Computed values

Within HSE06, the (3 3 -1) face of Zn3TeSe2 [Cc] (terminated by Zn over Zn2TeSe2, from the bulk band edges) is found to have an electron affinity of 3.67 eV.

Within HSE06, the (100) surface of Sc2W3O12 [Pbcn] (ending in O over O and WO, from the bulk band edges) is found to have an electron affinity of 3.68 eV.

The (1 1 0) face of Mg2VO4 [I41/amd] (terminated by half a plane of Mg2O4 over V, from the bulk band edges) was studied in HSE06, where its electron affinity equals 3.46 eV.

Within r2SCAN, the (1 0 0) face of MgZn3S4 [P-43m] (terminated by half a plane of Zn over 2 S, from the bulk band edges) is found to have an electron affinity of 3.17 eV.